Compound, Symmetry, Case, Theory, Surface energy [J/m2]
SrSc4Si4, "Pmmn, No. 59", (001) surface, r2SCAN, 0.3
ScPd, "Pm-3m, No. 221", (110) surface, PBE, 1.2
CsLaRh4As4, "P4/mmm, No. 123", "(001) surface, another cut", r2SCAN+rVV10, 0.7
LiBaIr, "P63/mmc, No. 194", (0001) surface, PBE, 0.9